Crystal, System, Theory, a_iso(¹⁴N) [MHz], ¹⁴N dipolar HFCC A_dip (A∥ = A_iso + 2A_dip) [MHz], Quadrupolar coupling constant C_Q for nitrogen-14 [MHz], Spin-up minus spin-down electron count in the atom's Voronoi cell [electrons]
Al1 N1, "Sc_{Al}-Hf_{Al} complex, charge -1, spin 1, about Cs symmetry, nucleus: N with 2 Al at 1.80 Å, 1 Hf at 2.05 Å and 1 Sc at 2.15 Å, 2.05 Å from the atom with the most spin", PBEsol on HSE06 geometries, -1.58, -0.66, -0.69, 0.098